Mo(110)-(2×1)-O (θ = 1/2, 3-fold hollow sites), surface Mo atom (bonded to O and 10 Mo, and to O of the adsorbate; 1.1 Å below the adsorbate-free surface's top heavy atom) beside intact adsorbed acetylacetone (enol), coverage 0.89 per nm² by r²SCAN+rVV10 (remark: at best metastable, as a reacted form is lower) => bond distance R(Mo–O) 2.05 Å, shortest Mo–Mo bond 2.59 Å, length of the longest molybdenum–molybdenum bond 3.21 Å, Mo(surface)-O(adsorbate) bond distance 2.24 Å